Calculated properties

r2SCAN+rVV10//rev-vdW-DF2 run on Ti(CH3CH(CH3)O)4 adsorbed on Si-terminated C54-TiSi2(111) precovered with 3.3 N(CH3)2 per nm², periodic surface cell of 1.82 square nanometres (remark: the same calculation in rev-vdW-DF2 missed its lab check on clean surfaces) finished: energy of adsorption (negative = exothermic) = -0.89 eV
RPBE//rev-vdW-DF2 run on TiCl4 adsorbed on Al-terminated γ-TiAl(110) precovered with 8.8 CH3 per nm², periodic surface cell of 1.37 square nanometres (remark: the same calculation in rev-vdW-DF2 missed its lab check on clean surfaces; the surface itself rearranges; the layer rearranges into a higher form than its reference, and a lower one may exist; the layer has a lower arrangement that the search missed; the search may have missed a lower arrangement of the layer; may include a further rebuilding of the surface; the layer is metastable) finished: energy of adsorption (negative = exothermic) = 1.84 eV, adsorption energy difference from the bare surface (positive if weaker) = 3.12 eV
HSE06-D3//r2SCAN+rVV10 run on SiF4 adsorbed on the hydroxylated (010) surface of β-Ga2O3 bearing 5.8 terminal OH/nm² and 5.8 bridging OH/nm², not dissociated, surface concentration 0.73E14 cm-2 (remark: not checked against measurements; a bond of the surface opens) finished: adsorption energy, defined as E(adsorbate/surface) − E(surface) − E(free adsorbate) = -1.92 eV
ωB97M-V//r2SCAN+rVV10 run on SiH3(NMe2) adsorbed on bare 4H-SiC(11-20), not dissociated, surface concentration 0.93E14 cm-2 (remark: the same calculation in r2SCAN+rVV10 missed its lab check; at best metastable, as a reacted form is lower in r2SCAN+rVV10) finished: adsorption energy, defined as E(adsorbate/surface) − E(surface) − E(free adsorbate) = -1.89 eV
RPBE-D3//r2SCAN+rVV10 run on ZrCl4/AlN(10-10)-(NH2,H) with one NH2 on every top Al and one H on every top N, not dissociated, surface concentration 1.08E14 cm-2 (remark: not checked against measurements) finished: adsorption energy, defined as E(adsorbate/surface) − E(surface) − E(free adsorbate) = -1.94 eV
rev-vdW-DF2 run on HI adsorbed on Si-terminated Mo3Si(110) precovered with 6.7 I per nm², 1.35 nm² cell (remark: this method missed its lab check on clean surfaces) finished: energy of adsorption (negative = exothermic) = -0.28 eV
ωB97M-V//r2SCAN+rVV10 run on acetylacetone (enol) adsorbed on bare rutile GeO2(110), not dissociated, surface concentration 0.93E14 cm-2 (remark: depends on the slab's thickness; at best metastable, as a reacted form is lower in r2SCAN+rVV10) finished: adsorption energy, defined as E(adsorbate/surface) − E(surface) − E(free adsorbate) = -2.02 eV
RPBE//rev-vdW-DF2 run on atomic Cl adsorbed on Ru(0001) precovered with 15.7 Zn per nm², 1.02 nm² cell (remark: the same calculation in rev-vdW-DF2 missed its lab check on clean surfaces) finished: energy of adsorption (negative = exothermic) = -2.71 eV, adsorption energy difference from the bare surface (positive if weaker) = 0.68 eV
optB88-vdW//rev-vdW-DF2 run on NiCl2 adsorbed on the (110) face of NiAl terminated by both aluminum and nickel and already bearing 22.4 nickel adatoms per square nanometer, periodic surface cell of 0.94 square nanometres (remark: the same calculation in rev-vdW-DF2 missed its lab check on clean surfaces; the surface itself rearranges; the layer rearranges into a higher form than its reference, and a lower one may exist; an adsorbed state may be short-lived) finished: energy of adsorption (negative = exothermic) = -4.17 eV, adsorption energy difference from the bare surface (positive if weaker) = -1.08 eV
RPA@PBEsol//r2SCAN+rVV10 run on SiMe3(OMe) adsorbed on Si(111), with one H on each top Si atom, not dissociated, surface concentration 0.87E14 cm-2 (remark: not checked against measurements) finished: adsorption energy, defined as E(adsorbate/surface) − E(surface) − E(free adsorbate) = -0.23 eV
r2SCAN+rVV10//rev-vdW-DF2 run on HCOOH adsorbed on N(CH3)2-precovered Mo(110) with 4.5 N(CH3)2 per nm², periodic surface cell of 1.12 square nanometres (remark: the same calculation in rev-vdW-DF2 missed its lab check on clean surfaces; the layer rearranges into a higher form than its reference, and a lower one may exist) finished: energy of adsorption (negative = exothermic) = -1.20 eV, adsorption energy difference from the bare surface (positive if weaker) = 0.74 eV
r2SCAN+rVV10//rev-vdW-DF2 run on atomic F adsorbed on Al/Ir-terminated IrAl(110) precovered with 15.6 Al per nm², 1.02 nm² cell (remark: the same calculation in rev-vdW-DF2 missed its lab check on clean surfaces; the surface itself rearranges) finished: energy of adsorption (negative = exothermic) = -5.27 eV, adsorption energy difference from the bare surface (positive if weaker) = -0.99 eV
rev-vdW-DF2 run on SiH4 adsorbed on Rh(211) with an Cl precoverage of 5.6 nm⁻², periodic surface cell of 1.07 square nanometres (remark: this method missed its lab check on clean surfaces; an adsorbed state may be short-lived; only a state on top of the layer, and a chemisorbed one may have been missed; it may split as it lands) finished: energy of adsorption (negative = exothermic) = -0.18 eV
ωB97M-V//r2SCAN+rVV10 run on CoCp(CO)2 adsorbed on bare monoclinic HfO2(001), not dissociated, surface concentration 0.95E14 cm-2 (remark: not checked against measurements; the surface is metastable, as it has a lower form; a bond of the surface opens) finished: adsorption energy, defined as E(adsorbate/surface) − E(surface) − E(free adsorbate) = -2.52 eV
optB88-vdW//rev-vdW-DF2 run on HCOOH adsorbed on PF3-precovered Ir(111) with 2.9 PF3 per nm², periodic surface cell of 1.03 square nanometres (remark: the same calculation in rev-vdW-DF2 missed its lab check on clean surfaces) finished: energy of adsorption (negative = exothermic) = -0.81 eV, adsorption energy difference from the bare surface (positive if weaker) = -0.06 eV
RPBE-D3//r2SCAN+rVV10 run on ZrCl4 on the fully Ge–H terminated Ge(110) surface, not dissociated, surface concentration 0.74E14 cm-2 (remark: not checked against measurements) finished: adsorption energy, defined as E(adsorbate/surface) − E(surface) − E(free adsorbate) = -0.44 eV